First-principles data

According to r²SCAN+rVV10, NbHfBa2O6 (space group Fm-3m) has a ρ of 7.59 g/cm^3, a formation energy with respect to competing phases of 34 meV per atom, a cohesive energy Ec of 6.92 eV/atom and a Fermi-level density of states of 0.23 per eV per atom.
According to r2SCAN, MoTi2C2N (space group R-3m) has a calculated band gap of 0.00 eV.
At the r²SCAN+rVV10 level, InBiS (space group C2/m) shows a maximum zone-center phonon frequency without the nonanalytic correction of 266 1/cm, a strength of the most intense infrared absorption line normalised to the summed strength of all lines of 43 %, an integrated intensity of the strongest infrared band of 413 km/mol per formula unit and a total IR intensity per unit volume of 10.73 km/mol per Å³.
At the r2SCAN level, AlCuSi2As4 (space group Pc) shows a cell volume per atom of 21.1 Å³/atom.